Calculations on rhombohedral SrSn3 (space group R-3m) with DFT (r2SCAN) yield an atomic volume of 33.9 Å^3/atom. With r2SCAN+U, we obtain for CsCoMn2O6 (space group P63/mcm) (remark: the magnetic order is undecided) a magnetic moment of 0.60 μB per atom. With DFT (r2SCAN), we obtain for rhombohedral Tl2MgNiAl14F48 (space group R3m) an atomic volume of 14.0 Å^3/atom. Calculations on orthorhombic PoSe3(010) (space group Cmcm) with r2SCAN+rVV10 yield a surface energy per unit area of 0.20 J/m^2. With hybrid DFT (HSE06), we obtain for monoclinic CaZnP2 (space group P21/m) (wavelength: 248) an index of refraction at λ = 248 nm (HSE06) of 3.13 and a double refraction at 248 nm calculated from HSE06 hybrid-functional bands of 0.301. With DFT (PBEsol), we obtain for triclinic TmY7Ac8O24 (space group P-1) a ΔE(f → empty bands) in the Hubbard-I limit of 6.4 eV. Calculations on the (11-20) surface of Mo2GeSi (space group P-6m2) with DFT (r2SCAN) yield a surface energy per unit area of 2.17 J/m^2. Calculations on hexagonal LaBeSi (space group P63/mmc) with DFT (r2SCAN) yield an enthalpy of formation of -0.61 eV per atom.